parallel bilayer of GaSe-type AlSe on PtSe2 midway between AbC AbbA and AbC BccB stacking, sites lettered from the bottom, anions in capitals, strained to a common lattice by DFT (LDA) (remark: not checked against measurements) -> energy relative to AbC AbbA stacking 18.65 meV per unit cell, perpendicular distance between facing atomic planes of neighbouring layers 3.144 angstrom, ΔV (top vacuum − bottom vacuum) 223.0 mV
a bilayer of GaSe-type GaInS2 (S-In-Ga-S from the bottom) on ZrS2 midway between AbC AbbA and AbC BccB stacking, sites lettered from the bottom, anions in capitals, strained to a common lattice by optB86b-vdW (remark: not checked against measurements) -> energy relative to AbC AbbA stacking 20.22 meV per unit cell, perpendicular distance between facing atomic planes of neighbouring layers 3.088 angstrom, ΔV (top vacuum − bottom vacuum) 403.8 mV
bilayer of GaSe-type GaInSe2 (Se-Ga-In-Se from the bottom) on SnSe2 in AbC CaaC stacking, sites lettered from the bottom, anions in capitals, strained to a common lattice by HSE06-D3(BJ) on r2SCAN+rVV10 geometries (remark: not checked against measurements; sensitive to the layer spacing, which this method didn't relax) -> energy relative to AbC AbbA stacking 132.57 meV per unit cell
a bilayer of GaSe-type GaInS2 (S-In-Ga-S from the bottom) on HfSe2 in AbC CaaC stacking, sites lettered from the bottom, anions in capitals, strained to a common lattice by r2SCAN+rVV10 (remark: not checked against measurements) -> energy relative to AbC AbbA stacking 73.74 meV per unit cell, perpendicular distance between facing atomic planes of neighbouring layers 3.721 angstrom, ΔV (top vacuum − bottom vacuum) 424.7 mV
bilayer of GaSe-type Ga2SSe (Se-Ga-Ga-S from the bottom) on ZrS2 with its upper layer shifted 5/12 of the cell's long diagonal from AbC CaaC stacking, sites lettered from the bottom, anions in capitals, strained to a common lattice, AbC AbbA is at 1/3 by r2SCAN+rVV10 (remark: not checked against measurements) -> energy relative to AbC AbbA stacking 9.35 meV per unit cell, perpendicular distance between facing atomic planes of neighbouring layers 3.196 angstrom, ΔV (top vacuum − bottom vacuum) -128.8 mV
heterobilayer of parallel GaSe-type InS stacked on SnSe2 in the AbC BccB configuration, sites lettered from the bottom, anions in capitals, strained to a common lattice by optB86b-vdW (remark: not checked against measurements; sensitive to the choice of valence shells) -> energy relative to AbC AbbA stacking 5.93 meV per unit cell, perpendicular distance between facing atomic planes of neighbouring layers 3.013 angstrom
bilayer of GaSe-type Ga2SSe (Se-Ga-Ga-S from the bottom) on SnS2 in AbC BccB stacking, sites lettered from the bottom, anions in capitals, strained to a common lattice by HSE06-D3(BJ) on r2SCAN+rVV10 geometries (remark: not checked against measurements; sensitive to the layer spacing, which this method didn't relax) -> energy relative to AbC AbbA stacking 2.01 meV per unit cell
bilayer of GaSe-type GaInSe2 (Se-Ga-In-Se from the bottom) on ZrSe2 midway between AbC AbbA and AbC BccB stacking, sites lettered from the bottom, anions in capitals, strained to a common lattice by rev-vdW-DF2 (remark: not checked against measurements; sensitive to the choice of valence shells) -> energy relative to AbC AbbA stacking 28.44 meV per unit cell, perpendicular distance between facing atomic planes of neighbouring layers 3.214 angstrom